Computed values

Within r2SCAN+rVV10, BCl3 on free-standing monolayer MoS2 with 1/16 of the top-layer S atoms removed (adsorbed as the whole molecule, 0.72 per square nanometre) is found to have a shortest nonbonded B···S distance between adsorbate B and surface S of 3.27 Å and a largest change in d(B–Cl) from the free to the adsorbed molecule of 0.005 Å.